{"formula": "gaseous [(ZnCl2)2]⁻", "case": "doublet, rearranged, anion of: zinc dichloride dimer", "xc": "ωB97X-D3(BJ)", "Zn–Zn separation [Å]": 2.778, "d_min(Zn–Cl) [Å]": 2.185}
{"formula": "HfO2 in non-crystalline form", "case": "reaction Hf-O + NH3 → Hf-NH2 + H-O of one molecule with one Hf-O bond, in the pre-reaction complex at one representative 2.25 Å Hf–O bond, attacked Hf coordinated by 6 O, leaving O by 3 Hf at 106° and 140° to that bond", "xc": "r2SCAN+rVV10", "remark": "a learned potential made the glass; other bonds change too", "interatomic distance from the attacked Hf center to the leaving-group O [Å]": 2.21, "distance of the molecule's nitrogen atom from the attacked hafnium atom [Å]": 3.02, "N(molecule)–H(transferred) distance [Å]": 1.04, "distance between the leaving O and the transferred H [Å]": 3.38}
{"formula": "gaseous ZrCl2(OSiMe3)", "case": "name: dichloro(trimethylsiloxo)zirconium", "xc": "ωB97M-V//ωB97X-D3(BJ)", "remark": "not checked against measurements", "adiabatic electron affinity [eV]": 1.08}
{"formula": "gas-phase dissociation iPr-fmd⁺ (rearranged) → (CH3)2CHNCNCH(CH3)2 + H⁺", "case": "parent molecule: the neutral radical of the N,N'-diisopropylformamidinato ligand", "xc": "ωB97M-V//ωB97X-D3(BJ)", "remark": "not checked against measurements", "energy change on dissociation at 0 K [eV]": 9.29}
{"formula": "aluminium nitride", "case": "substitutional P on the Al site (P_{Al}), charge -3, spin 1/2, about C1 symmetry, nucleus: N with 3 Al at 1.79 to 1.80 Å, 2.65 Å from the atom with the most spin", "xc": "DD-PBE0 on HSE06 geometries", "remark": "this charge is never the stable one", "¹⁴N Fermi contact hyperfine constant [MHz]": 33.5, "¹⁴N anisotropic hyperfine constant b (A∥ = a + 2b) [MHz]": 6.77, "¹⁴N quadrupole coupling constant e²qQ/h [MHz]": 0.20, "net spin within the atom's Voronoi cell [electrons]": 0.139}
{"formula": "monoclinic zirconium(IV) oxide", "case": "H-Cl pair (H_{i}–Cl_{O}), charge +2, at a 3-fold site of O, C1 symmetry, local vibrational mode: the highest of 2, mainly a stretch of O-H", "xc": "PBEsol at r2SCAN's lattice", "harmonic frequency ω [cm-1]": 3341}
{"formula": "gaseous Cl2", "case": "name: chlorine", "xc": "PBE0-D3(BJ)//ωB97X-D3(BJ)", "vertical IP [eV]": 11.38, "ionization energy (adiabatic) [eV]": 11.26}
{"formula": "am-Al2O3 with a surface OH concentration of 7.2 per nm²", "case": "W atom (in C12H31N4W; bonded to 4 N, and to O of the surface) of reacted W(NtBu)2(NMe2)2 (turned into C12H31N4W (with H from the slab, on O)), at a coverage of 0.45/nm²", "xc": "r2SCAN ΔSCF on r2SCAN+rVV10 geometries", "remark": "not checked against measurements; one small patch, and a learned potential made the glass; the surface is metastable, as it has a lower form; other products may be lower; less sure for a transition metal in a compound", "core-level W 4f7/2 binding-energy shift (relative to W bonded to 4 N in gaseous W(NtBu)2(NMe2)2) [eV]": 0.66, "initial-state part of the W 4f7/2 shift (relative to W bonded to 4 N in gaseous W(NtBu)2(NMe2)2) [eV]": 1.25, "final-state (screening) part of the W 4f7/2 shift (relative to W bonded to 4 N in gaseous W(NtBu)2(NMe2)2) [eV]": -0.59}
{"formula": "Pd2Nb", "sg": "No. 71", "case": "relaxed using the r2SCAN functional, a the shortest axis and c the longest", "xc": "PBEsol", "ballistic-limit conductance per cross-sectional area, current crossing the (001) plane [×10¹⁵ S/m²]": 0.588, "ballistic-limit conductance per cross-sectional area, current crossing the (100) plane [×10¹⁵ S/m²]": 1.08, "ballistic-limit conductance per cross-sectional area, current crossing the (010) plane [×10¹⁵ S/m²]": 0.934, "ballistic-limit conductance per cross-sectional area, current crossing the (110) plane [×10¹⁵ S/m²]": 1.05, "ballistic-limit conductance per cross-sectional area, current crossing the (101) plane [×10¹⁵ S/m²]": 1.06, "ballistic-limit conductance per cross-sectional area, current crossing the (011) plane [×10¹⁵ S/m²]": 0.880}
{"formula": "the aqueous equilibrium [In(CH3N5)(OH)(H2O)4]²⁺ + CH2N5⁻ ⇌ [In(CH2N5)(CH3N5)(OH)(H2O)3]⁺ + H2O", "case": "ligand, in any protonation state: 5-aminotetrazolate", "xc": "r2SCAN-D4/SMD//B3LYP-D4 with 12 explicit outer waters", "remark": "the same calculation in ωB97M-V/SMD missed its lab check; the method's mean absolute error on like measurements is 1.9 log units", "log K for binding at 25 °C": 2.9}
{"formula": "Ni2TaAl", "sg": "Fm-3m", "case": "r2SCAN structure", "xc": "r2SCAN+SOC", "remark": "the lattice has imaginary phonons at 295 K in one or more functionals", "ballistic-limit conductance per cross-sectional area, current crossing the (001) plane [×10¹⁵ S/m²]": 0.587, "ballistic-limit conductance per cross-sectional area, current crossing the (110) plane [×10¹⁵ S/m²]": 0.622, "ballistic-limit conductance per cross-sectional area, current crossing the (111) plane [×10¹⁵ S/m²]": 0.654}
{"formula": "diamond (C)", "case": "Mn substitutional, in its lowest form at each charge", "xc": "r2SCAN", "triply degenerate eigenvalue of the elastic dipole tensor (q = +1, E_F = E_v, > 0 for dilatation of the crystal) [eV]": 25.7}